compound	space group	method	remark	result
YCo	I4_1/amd	r²SCAN	-	current spin polarization along the optimal direction 40 %; maximum altermagnetic splitting ΔE_max 0.53 eV; average altermagnetic spin splitting 0.097 eV; energy gain of the most stable altermagnetic configuration over the lowest non-altermagnetic one 0.3 meV per magnetic atom
Cu4SiO6	C222	r²SCAN+U	not an altermagnet	current spin polarization along the optimal direction 0.00 %; maximum altermagnetic splitting ΔE_max 0.00 eV; average altermagnetic spin splitting 0.000 eV